crystal, space group, method, density of states effective mass for electrons [m_e], 300 K effective density of conduction-band states NC [cm⁻³], energy offset of the second conduction band from the first [eV], hole effective mass [m_e], density of states effective mass of holes [m_e], effective DOS Nv (T = 300 K) [cm⁻³]
GaZnKCl4, P21/m, r2SCAN+rVV10, 0.80, 1.8e+19, 0.61, 1.9, 3.0, 1.3e+20
BeTlRbBr4, P21/m, r2SCAN+rVV10, 1.6, 5.2e+19, 0.21, 2.2, 4.0, 2e+20